Simulation summary

Compound & Theory & Remark & Young's modulus [GPa] & Mean coordination & Mean bond length [Å] & Formation energy [eV/atom] & Pressure [GPa] \\
\hline
a-CH (atomic ratio C:H = 95:5, 3.220 g/cm3) & r²SCAN+rVV10 & a learned potential made the glass & 809 & 3.84 & 1.532 & 0.538 & 10 \\
amorphous C at 3.114 g/cm³ & r²SCAN+rVV10 & a learned potential made the glass & 743 & 3.73 & 1.534 & 0.587 & 0.37 \\